ilmenite sodium antimonate [R-3] (-0.5% isotropic strain within the (0001) plane) was studied in r²SCAN (remark: doubtful), where its hole mass (harmonic mean over directions) equals 4.257 m_e. Within r²SCAN, ordered In0.6Al0.4P [Imm2] is found to have a hole mass (harmonic mean over directions) of 0.273 m_e.